- diamond-cubic germanium, substitutional ruthenium, at the measured lattice, charge -1, spin 1/2, about C3v symmetry, nucleus: Ge with 4 Ge at 2.45 Å, 4.08 Å from the atom with the most spin, mean of 3 alike: r2SCAN on HSE06 geometries (remark: sensitive to the k-mesh; rough, as it's sensitive to the k-mesh; the isotropic part lacks core polarization) ⁷³Ge isotropic HF parameter a -43.4 MHz, ⁷³Ge axial hyperfine parameter b (defined by A∥ = a + 2b) -1.36 MHz